When the (11-20) surface of Ga3AlN2P2 (space group R3m) (8.8 Å film) is calculated with DFT-HSE06 (remark: doubtful: it includes the strain energy of another functional's geometry), the surface energy per unit area is 0.5 J m-2. We ran DFT (LDA) on the (110) surface of Ca5Mg (space group P4/mmm) (8.4 Å film) and found that its surface energy per unit area is 0.6 J m-2. When the (11-20) intermetallic SrZn₃ surface (space group R-3m) (slab thickness = 4.3 Å) is calculated with r2SCAN+SOC, the surface energy per unit area is 0.8 J m-2. When the (11-20) surface plane of titanium iridium germanide (TiIrGe) (space group P-6m2) (slab thickness = 10.6 Å) is calculated with DFT-HSE06 (remark: doubtful: it includes the strain energy of another functional's geometry), the surface energy per unit area is 2.2 J m-2. When the (110) intermetallic FeCo₃Ga₂ surface (space group P4/mmm) (slab thickness = 8.0 Å) is calculated with PET-OMat-S (machine-learned potential), the surface energy per unit area is 1.7 J m-2. We ran DFT-HSE06 on the (11-20) intermetallic PtNi₃Cu₂Al₄ surface (space group P3m1) (slab thickness = 8.0 Å) (remark: doubtful: it includes the strain energy of another functional's geometry) and found that its surface energy per unit area is 1.5 J m-2. When the (001) intermetallic MgHf₅Ir₆ surface (space group Immm) (slab thickness = 6.5 Å) is calculated with DFT-HSE06 (remark: doubtful: it includes the strain energy of another functional's geometry), the surface energy per unit area is 2.2 J m-2. When the (110) intermetallic TiNbRu₂ surface (space group P4/mmm) (slab thickness = 6.5 Å) is calculated with DFT-HSE06 (remark: doubtful: it includes the strain energy of another functional's geometry), the surface energy per unit area is 2.6 J m-2. We ran DFT-HSE06 on the (0001) intermetallic ZrCu₃ surface (space group P6₃/mmc) (slab thickness = 4.2 Å) (remark: doubtful: it includes the strain energy of another functional's geometry) and found that its surface energy per unit area is 1.6 J m-2. We ran DFT-r2SCAN on the (100) Ag₂TeI₄ surface (space group I4/m) (slab thickness = 4.0 Å) and found that its surface energy per unit area is 0.2 J m-2. We ran GAM on the (010) surface plane of mercury zinc sulfide (HgZnS₂) (space group Cm) (slab thickness = 3.9 Å) (remark: doubtful: it includes the strain energy of another functional's geometry) and found that its surface energy per unit area is 0.2 J m-2. When the (11-20) surface plane of strontium titanium fluoride (SrTiF₆) (space group R-3m) (slab thickness = 14.3 Å) is calculated with DFT-HSE06, the surface energy per unit area is 0.1 J m-2. When the (311) intermetallic PtAg₃ surface (space group Pm-3m) (slab thickness = 6.0 Å) is calculated with EAM (force field), the surface energy per unit area is 1.4 J m-2. When the (10-10) intermetallic ZrNi₂Sn surface (space group P6₃/mmc) (slab thickness = 11.0 Å) is calculated with DFT-r2SCAN, the surface energy per unit area is 2.2 J m-2. We ran DFT-r2SCAN on the (11-20) surface of AlBAs2 (space group R3m) (5.5 Å film) and found that its surface energy per unit area is 0.7 J m-2. We ran DFT-HSE06 on the (110) surface of Ta4Ru5Zn (space group P4/mmm) (6.7 Å film) (remark: doubtful: it includes the strain energy of another functional's geometry) and found that its surface energy per unit area is 2.4 J m-2.